{"formula": "Be6SiC4", "sg": "No. 115", "xc": "r²SCAN", "formation enthalpy [eV per atom]": -0.26}
{"formula": "BiYO", "sg": "No. 139", "xc": "r2SCAN+rVV10", "formation enthalpy [eV per atom]": -2.24}
{"formula": "Fe3ErN4", "sg": "No. 123", "xc": "r²SCAN", "formation enthalpy [eV per atom]": -0.46}
{"formula": "Ga9W", "sg": "No. 12", "xc": "r²SCAN", "formation enthalpy [eV per atom]": 0.04}
{"formula": "SnCr2Se5", "sg": "No. 2", "xc": "r2SCAN+rVV10", "formation enthalpy [eV per atom]": -0.68}
{"formula": "V2SnO5", "sg": "No. 14", "xc": "r2SCAN+U+rVV10", "formation enthalpy [eV per atom]": -2.31}
{"formula": "MgPbO3", "sg": "No. 161", "xc": "r²SCAN", "formation enthalpy [eV per atom]": -1.79}
{"formula": "TiZrGe2N5", "sg": "No. 160", "xc": "r²SCAN", "formation enthalpy [eV per atom]": -0.90}
{"formula": "CoFeGe2", "sg": "No. 164", "xc": "r²SCAN", "formation enthalpy [eV per atom]": 0.05}
{"formula": "RhCu2O2F", "sg": "No. 194", "xc": "r²SCAN", "formation enthalpy [eV per atom]": -0.77}
{"formula": "Mg3As2", "sg": "P42/nmc", "xc": "r²SCAN", "formation enthalpy [eV per atom]": -0.74, "experimental value": "Mg3As2 (phase not stated): formation enthalpy = -371.5 kJ/mol (298 K)"}
{"formula": "MoSi2-type Al2Fe", "sg": "No. 139", "case": "no spin", "xc": "r²SCAN", "formation enthalpy [eV per atom]": -0.25, "experimental value": "Al2Fe (P-1): formation enthalpy = -81.46 kJ/mol, or -0.2814 eV/atom (298 K)"}
{"formula": "Mg9Bi2Te6", "sg": "No. 5", "xc": "rev-vdW-DF2", "formation enthalpy [eV per atom]": -0.64}
{"formula": "Ti2O5B", "sg": "No. 63", "xc": "r²SCAN", "formation enthalpy [eV per atom]": -2.96}
{"formula": "Pd2O5S", "sg": "No. 10", "xc": "r2SCAN+rVV10", "formation enthalpy [eV per atom]": -0.95}
{"formula": "ZrFe5O8", "sg": "No. 160", "xc": "HSE06", "formation enthalpy [eV per atom]": -2.02}
{"formula": "NbSc2O5", "sg": "No. 14", "xc": "r²SCAN", "formation enthalpy [eV per atom]": -3.40}
{"formula": "CuNi3Co3", "sg": "No. 191", "xc": "r²SCAN", "formation enthalpy [eV per atom]": 0.18}
{"formula": "Lu4O5", "sg": "No. 24", "xc": "r2SCAN+rVV10", "formation enthalpy [eV per atom]": -3.57}
{"formula": "IrMnLa2N4", "sg": "No. 12", "xc": "r²SCAN", "formation enthalpy [eV per atom]": -0.94}
{"formula": "CuYBaO3", "sg": "No. 13", "xc": "r²SCAN", "formation enthalpy [eV per atom]": -2.67}
{"formula": "Al5AuSi4", "sg": "No. 51", "xc": "r²SCAN", "formation enthalpy [eV per atom]": 0.00}
{"formula": "AlAgV2", "sg": "No. 123", "xc": "r²SCAN", "formation enthalpy [eV per atom]": -0.09}
{"formula": "ZnCo2B", "sg": "No. 187", "xc": "r²SCAN", "formation enthalpy [eV per atom]": -0.02}